Calculated properties

PBEsol gives As1 Ni3 [I4/mmm] an energy of formation of -0.21 eV/atom.

HSE06 predicts that As2 Cs5 Ge1 Sb1 [Pnma] has a theoretical band gap of 1.25 eV.

PBEsol gives C2 Hf1 N2 Nb2 Ta1 [I4/mmm] a logarithmic mean energy of the phonons that couple of 21.0 meV, a London penetration depth without defects of 37 nm, a coherence length without defects of 29 nm, a spread of the superconducting gap over the Fermi surface of 29 % and a product of λ and the phonons' mean square energy of 1345 meV².

r2SCAN predicts that Pd19Pt2Au6O30 [Immm] has a net moment of 0.00 μB/atom.

HSE06 predicts that B3 Ba4 C9 Mg2 N9 O15 [P1] has a net moment of 0.00 μB/atom.

HSE06 gives PbC2N2H7I2Br [P1] a theoretical least direct gap of 2.44 eV.

PBEsol with the coupling to phonons gives N3 Si1 Ti4 [P63/mmc] a Sommerfeld coefficient γ of 12.07 mJ/(mol K²).

DD-r²SCANH with spin-orbit coupling gives Ge1 O6 Sn2 [P42/mnm] a theoretical band gap of 4.07 eV.